Task: estimate the TPSSh result for Nb2Rh2AlSb (I-42d) (on the lattice of Nb2Rh2InSb).
Answer: calculated minimum direct energy gap 0.739 eV

Task: estimate the PBEsol+D3(BJ) result for triclinic C14N2H6SeO (P1, no. 1) (remark: doubtful).
Answer: directionally averaged hole effective mass (harmonic mean) 0.525 mₑ

Task: estimate the GGA-PBEsol result for rhombohedral Mn3HgS2Te2 (R3m, no. 160).
Answer: total magnetic moment per atom 1.82 μB/atom

Task: estimate the HSE06+D3 result for rhombohedral Si6H12N3OP (R3m, no. 160).
Answer: average volume per atom 13.0 A^3/atom